{"formula": "trigonal I6MgPu", "sg": "P-31m, No. 162", "xc": "r2SCAN+rVV10 shifted to the HSE06 gap", "calculated E_onset − Eg [eV]": 0.39, "lowest photon energy with direct absorption coefficient α_dir ≥ 10 μm⁻¹ [eV]": 1.86, "direct absorption coefficient at 589 nm [per μm]": 12, "ideal solar cell efficiency for a 0.5 μm thick absorber with direct absorption only [%]": 22.3}
{"formula": "GaUI6", "sg": "C2/m", "xc": "r2SCAN+rVV10 shifted to the HSE06 gap", "calculated E_onset − Eg [eV]": 0.08, "lowest photon energy with direct absorption coefficient α_dir ≥ 10 μm⁻¹ [eV]": 0.45, "direct absorption coefficient at 589 nm [per μm]": 11, "ideal solar cell efficiency for a 0.5 μm thick absorber with direct absorption only [%]": 0.1}
{"formula": "orthorhombic EuHfO3", "sg": "Imma, No. 74", "xc": "r2SCAN shifted to the HSE06 gap", "calculated E_onset − Eg [eV]": 0.04, "lowest photon energy with direct absorption coefficient α_dir ≥ 10 μm⁻¹ [eV]": 3.14, "direct absorption coefficient at 589 nm [per μm]": 0.00, "ideal solar cell efficiency for a 0.5 μm thick absorber with direct absorption only [%]": 17.4}
{"formula": "HgAsO3", "sg": "P-31m", "xc": "r2SCAN shifted to the HSE06 gap", "calculated E_onset − Eg [eV]": 0.36, "lowest photon energy with direct absorption coefficient α_dir ≥ 10 μm⁻¹ [eV]": 4.02, "direct absorption coefficient at 589 nm [per μm]": 0.00, "ideal solar cell efficiency for a 0.5 μm thick absorber with direct absorption only [%]": 4.9}